Simulation summary

aqueous-phase scission of the silicon–germanium bond in Si(GeH3)3-GeH3 (a molecular model for SiGe) by the NH2O⁻ ion, 3 added explicit waters, c(etchant) = 1 mol/L, along the associative path / ωB97M-V/C-PCM//B3LYP-D4 (remark: this method missed its lab check; ωB97M-V's barriers for Ge and SiGe are far above those from measured etch rates) / ΔG‡ at 25 °C (maximum rise in G from the reactants or any prior minimum) 60.6 kJ mol⁻¹ / decadic logarithm of the Eyring–Polanyi rate per bond in s⁻¹ at 25 °C with etchant at 1 mol dm⁻³ 2.2
aqueous H2O2–HF oxidation of the Si–H bond of Si(GeH3)3–H as a molecular model of SiGe, one-step oxidation by 1 molar preassociated etchant with 3 added explicit waters / PBE0-D3(BJ)/SMD//B3LYP-D4 (remark: this method missed its lab check) / ΔG‡ at 25 °C (maximum rise in G from the reactants or any prior minimum) 131.7 kJ mol⁻¹ / log₁₀(k_TST/s⁻¹) per bond (25 °C, [preassociated etchant] = 1 M) -10.3
HfF3-NH2 + HF2⁻ reaction in water (Hf–N cleavage, cluster model of an oxidized Hf nitride surface), extra explicit waters: 3, etchant: 1 M, path: new group binds to the metal first / DLPNO-CCSD(T)/CBS//B3LYP-D4 plus ωB97M-V/SMD solvation (remark: this method missed its lab check; the metal has fewer neighbors than in many solids, so may react far more easily than its film; the metal may hold too few waters; ωB97M-V's barriers on metals are below measured ones) / ΔG‡ at 25 °C (maximum rise in G from the reactants or any prior minimum) 52.8 kJ mol⁻¹ / decadic logarithm of the Eyring–Polanyi rate per bond in s⁻¹ at 25 °C with etchant at 1 mol dm⁻³ 3.5
the aqueous cleavage of the Ge-O bond of Ge(OH)3-OGe(OH)3 (a cluster model of GeO2) by water, no further explicit waters, etchant at 1 mol/L, direct path with no adduct / PBE0-D3(BJ)/SMD//B3LYP-D4 (remark: this method missed its lab check) / ΔG‡ at 25 °C (maximum rise in G from the reactants or any prior minimum) 100.2 kJ mol⁻¹ / log10 of the Eyring rate constant per bond (s⁻¹) in pure water at 25 °C -4.8
aqueous oxidation of the Si-P bond of SiH2(OH)-PH2 (a cluster model of phosphorus-doped silicon) by peracetic acid with HF, extra explicit H2O: 3, etchant: 1 M and preassociated, oxidation: multistep / LC-ωPBE-D3(BJ)/SMD//B3LYP-D4 (remark: this method missed its lab check; a lower path may exist) / ΔG‡ at 25 °C (maximum rise in G from the reactants or any prior minimum) 100.9 kJ mol⁻¹ / log₁₀(k_TST/s⁻¹) per bond (25 °C, [preassociated etchant] = 1 M) -4.9
the aqueous cleavage of the Si-N bond of SiCl(OH)2-NHSiH3 (a cluster model of nitride with leftover Cl) by OH⁻ with N(CH3)4⁺, 3 further explicit waters, etchant at 1 mol/L, its parts already together, associative path / ωB97M-V/C-PCM//B3LYP-D4 (remark: this method missed its lab check; ωB97M-V's Si-N barriers are far below those from measured etch rates) / ΔG‡ at 25 °C (maximum rise in G from the reactants or any prior minimum) 74.9 kJ mol⁻¹ / log₁₀(k_TST/s⁻¹) per bond (25 °C, [preassociated etchant] = 1 M) -0.3
splitting in aqueous solution, by the F⁻ anion with the NH4⁺ cation, of the Si–N bond in the SiH(OH)2-NHSiH3 cluster used to model silicon nitride, 3 extra explicit H2O, [preassociated etchant] = 1 M, associative mechanism / r2SCAN-D4/SMD//B3LYP-D4 (remark: this method missed its lab check; ωB97M-V's Si-N barriers are far below those from measured etch rates) / ΔG‡ at 25 °C (maximum rise in G from the reactants or any prior minimum) 42.2 kJ mol⁻¹ / log₁₀(k_TST/s⁻¹) per bond (25 °C, [preassociated etchant] = 1 M) 5.4
aqueous cleavage of the Si-As bond of SiH2(OH)-AsH2 (a cluster model of arsenic-doped silicon) by acid hydrolysis with H3O⁺, 3 added explicit waters, c(etchant) = 1 mol/L, along the associative path / r2SCAN-D4/SMD//B3LYP-D4 (remark: this method missed its lab check; probably too high, as the hydronium must stay beside the bond) / ΔG‡ at 25 °C (maximum rise in G from the reactants or any prior minimum) 72.8 kJ mol⁻¹ / decadic logarithm of the Eyring–Polanyi rate per bond in s⁻¹ at 25 °C with etchant at 1 mol dm⁻³ 0.0
aqueous oxidation of the Ge-Ge bond of GeH-Ge at a corner of a ten-atom cage cut from germanium and capped with H, as on a (111) face (a cluster model of germanium) by HO2⁻, multistep oxidation in 1 M etchant with 3 extra explicit solvent waters / LC-ωPBE-D3(BJ)/SMD//B3LYP-D4 (remark: this method missed its lab check; ωB97M-V's barriers for Ge and SiGe are far above those from measured etch rates) / ΔG‡ at 25 °C (maximum rise in G from the reactants or any prior minimum) 148.4 kJ mol⁻¹ / decadic logarithm of the Eyring–Polanyi rate per bond in s⁻¹ at 25 °C with etchant at 1 mol dm⁻³ -13.2
the aqueous cleavage of the Si-Ge bond of Si(OH)-Ge at a corner of a ten-atom cage cut from silicon and capped with H, as on a (111) face, with Si elsewhere (a cluster model of SiGe) by HF2⁻, 3 further explicit waters, etchant at 1 mol/L, an alternative to the lowest path found, associative path / ωB97M-V/SMD//B3LYP-D4 (remark: this method missed its lab check; ωB97M-V's barriers for Ge and SiGe are far above those from measured etch rates) / ΔG‡ at 25 °C (maximum rise in G from the reactants or any prior minimum) 68.2 kJ mol⁻¹
HCl-induced splitting of Al(OH)2(H2O)-AsH2 (AlAs model cluster) at its Al–As bond under aqueous conditions, pathway via initial coordination of the entering group to the metal, an alternative to the lowest one located, 3 additional explicit waters, preassembled etchant at 1 mol/L / r2SCAN-D4/SMD//B3LYP-D4 (remark: this method missed its lab check; the metal has fewer neighbors than in many solids, so may react far more easily than its film; the metal may hold too few waters; ωB97M-V's barriers on metals are below measured ones) / ΔG‡ at 25 °C (maximum rise in G from the reactants or any prior minimum) 39.0 kJ mol⁻¹
the aqueous cleavage of the Si-O bond of Si(OH)3-OAl(OH)3⁻ (a cluster model of a silicate of Al) by F⁻, 3 further explicit waters, etchant at 1 mol/L, an alternative to the lowest path found, associative path / ωB97M-V/C-PCM//B3LYP-D4 (remark: this method missed its lab check; continuum solvation is poor at so high a charge; the metal has fewer neighbors than in many solids, so may react far more easily than its film; the metal may hold too few waters; forms with a further bridge, which can be much lower, were left out) / ΔG‡ at 25 °C (maximum rise in G from the reactants or any prior minimum) 90.3 kJ mol⁻¹
the aqueous cleavage of the Si-C bond of Si(OH)2F-CH3 (a cluster model of a low-k organosilicate) by HF with H3O⁺, 3 further explicit waters, etchant at 1 mol/L, its parts already together, an alternative to the lowest path found, associative path / r2SCAN-D4/SMD//B3LYP-D4 (remark: this method missed its lab check) / ΔG‡ at 25 °C (maximum rise in G from the reactants or any prior minimum) 139.0 kJ mol⁻¹
aqueous-phase scission of the tin–oxygen bond in Sn(OH)F2-OSn(OH)3 (a molecular model for SnO2) by the OH⁻ ion, hydrolysis reaction, 3 additional explicit waters, etchant concentration 1 mol/L / ωB97M-V/C-PCM//B3LYP-D4 (remark: this method missed its lab check; the metal has fewer neighbors than in many solids, so may react far more easily than its film; the metal may hold too few waters; ωB97M-V's barriers on metals are below measured ones; forms with a further bridge, which can be much lower, were left out) / ΔG‡ at 25 °C (maximum rise in G from the reactants or any prior minimum) 55.3 kJ mol⁻¹ / decadic logarithm of the Eyring–Polanyi rate per bond in s⁻¹ at 25 °C with etchant at 1 mol dm⁻³ 3.1
germanium–germanium bond cleavage of Ge(GeH3)2(OH)–GeH3 by acid hydrolysis with H3O⁺ in water, modelling germanium, adduct-free direct pathway, 1 M etchant, 3 added explicit waters / PBE0-D3(BJ)/SMD//B3LYP-D4 (remark: this method missed its lab check; probably too high, as the hydronium must stay beside the bond; ωB97M-V's barriers for Ge and SiGe are far above those from measured etch rates) / ΔG‡ at 25 °C (maximum rise in G from the reactants or any prior minimum) 164.6 kJ mol⁻¹ / decadic logarithm of the Eyring–Polanyi rate per bond in s⁻¹ at 25 °C with etchant at 1 mol dm⁻³ -16.0
Si-Si bond rupture of SiH(OH)-Si under attack by water (with help from NH3) in aqueous solution, on an edge of a ten-atom cage of silicon with H caps, as on a (100) face (cluster model), 3 additional explicit H₂O, etchant at 1 mol L⁻¹, alternative pathway (associative) rather than the lowest found / LC-ωPBE-D3(BJ)/SMD//B3LYP-D4 (remark: this method missed its lab check; the vibrations don't confirm a saddle) / ΔG‡ at 25 °C (maximum rise in G from the reactants or any prior minimum) 56.0 kJ mol⁻¹